DFT results

r²SCAN+rVV10 run on ordered MoS0.5Se0.5Te [P-6m2], P-6m2 site ordering, fraction of unlike pairs = 14% finished: energy relative to the P3m1 ordering = 0.889 meV atom⁻¹
r2SCAN run on ordered InSe0.75S0.25 [P-3m1], P-3m1 site ordering, fraction of unlike pairs = 17% (remark: doubtful: it includes the strain energy of another functional's geometry) finished: energy relative to the P3m1 ordering = 0.025 meV atom⁻¹
PET-OMAD-S+D3(BJ) (machine-learned potential) run on W2SSe3 [P-3m1] finished: energy relative to the P3m1 ordering = 2.736 meV atom⁻¹
PBEsol run on NaAgCl2 [R-3m] finished: energy relative to the P3m1 ordering = 2.460 meV atom⁻¹
r2SCAN run on Mo2Cr2CN3 [P-3m1] (remark: doubtful: it includes the strain energy of another functional's geometry) finished: energy relative to the P3m1 ordering = 0.160 meV atom⁻¹
PBE run on ordered Sc0.5Al0.5N [Pmc2_1], Pm site ordering, fraction of unlike pairs = 67% finished: energy relative to the P3m1 ordering = -45.71 meV atom⁻¹
PET-OMAD-S (machine-learned potential) run on YScInN3 [P-3m1], P-3m1 site ordering, fraction of unlike pairs = 0% finished: energy relative to the P3m1 ordering = 1.236 meV atom⁻¹
LDA run on Sn3S2Se4 [P-3m1], P-3m1 site ordering, fraction of unlike pairs = 33% (remark: doubtful: it includes the strain energy of another functional's geometry) finished: energy relative to the P3m1 ordering = 0.233 meV atom⁻¹